## bare TiN(100) against amorphous Al<sub>2</sub>O<sub>3</sub> terminated by 7.2 OH per nm², initial uptake of bis(tert-butylimido)bis(dimethylamido)molybdenum after the inhibitor butylphosphonic acid (100 Pa; a full layer wherever it stays), precursor partial pressure 10 Pa
transition-state theory on r²SCAN+rVV10 (no better than guessing on published processes) results
remark: this method missed its lab check on sticking probabilities; first steps on ideal surfaces, not a film's selectivity; one patch of a glass that a learned potential made; the slab has a lower form; this approach missed its lab check on selectivity; uptake on TiN(100) is rough
decades of uptake selectivity, TiN(100) over Al<sub>2</sub>O<sub>3</sub>, at 150 °C: -100.2